formula & system & theory & remark & result \\
\hline
hydroxylated wurtzite ZnO(0001), with 5.6 bridging OH per nm² & surface O atom (bonded to Zn, and to Hf of the adsorbate; 0.6 Å above the adsorbate-free surface's top heavy atom) beside the adsorbed product of the step O-H* + Hf(NMe2)4 → O-Hf(NMe2)3* + HNMe2, coverage 0.92 per nm² & r2SCAN ΔSCF on r2SCAN+rVV10 geometries & its lab check passed, but had no case like this; the slab has an unscreened polarization field; the product may have lower forms & final-state (screening) part of the O 1s shift (relative to the substrate's own line) 0.13 eV \\
HfO$_{2}$ on Si(001) with an interfacial SiO$_{2}$ layer & O atom (bonded to 3 Hf at 1.96 to 2.07 Å; 1.5 Å from the defect's centre; 2.2 Å into the amorphous HfO2 from the SiO2/HfO2 interface nearest the channel's upper face) at an O vacancy (charge +2; 1.6 Å into the amorphous HfO2 from the SiO2/HfO2 interface nearest the channel's upper face) in a stack & PBEsol ΔSCF on HSE06 geometries & atoms' shifts narrowly missed their lab check; one small model of the interface; includes a wider rearrangement of the stack; atoms move off their sites; the defect has rebonded away from its first site; a final state kept from drawing electrons into an empty level; includes this model's interface dipole & final-state (screening) part of the O 1s shift (relative to the mean line inside the amorphous SiO2 on the channel's upper face without the defect) -1.08 eV \\
ZrO$_{2}$ on Al$_{2}$O$_{3}$ (both amorphous) & O atom (bonded to 1 Al at 1.75 Å and 1 Zr at 1.94 Å with an angle of 177°; 1.5 Å from the defect's centre; 0.4 Å into the amorphous Al2O3 from the interface) at an O vacancy (charge +2; 0.5 Å into the amorphous Al2O3 from the interface) in a stack & PBEsol ΔSCF on HSE06 geometries & atoms' shifts narrowly missed their lab check; one small model of the interface; includes a wider rearrangement of the stack; includes this model's interface dipole & final-state (screening) part of the O 1s shift (relative to the mean line inside the amorphous ZrO2 without the defect) 0.32 eV \\
Al2O3 on cation-terminated In0.5Ga0.5As(001) & O atom (bonded to 1 Al at 1.81 Å, 1 Ga at 1.97 Å and 1 In at 2.15 Å; 5.0 Å from the defect's centre; 0.2 Å into the amorphous Al2O3 from the interface) at an O vacancy (charge +2; at the interface) in a stack & PBEsol ΔSCF on HSE06 geometries & atoms' shifts narrowly missed their lab check; one small model of the interface; the alloy is an ordered stand-in & final-state (screening) part of the O 1s shift (relative to the mean line inside the amorphous Al2O3 without the defect) -1.46 eV \\
amorphous SiO2 on amorphous InGaZnO4 & O atom (bonded to 3 Si at 1.76 to 1.81 Å; 4.7 Å from the defect's centre; 5.7 Å into the amorphous SiO2 from the other interface) at an O vacancy (charge +2; 3.0 Å into the amorphous SiO2 from the interface) in a stack & PBEsol ΔSCF on HSE06 geometries & atoms' shifts narrowly missed their lab check; one small model of the interface; includes a wider rearrangement of the stack; atoms move off their sites; includes this model's interface dipole & final-state (screening) part of the O 1s shift (relative to the mean line inside the amorphous InGaZnO4 without the defect) 1.45 eV \\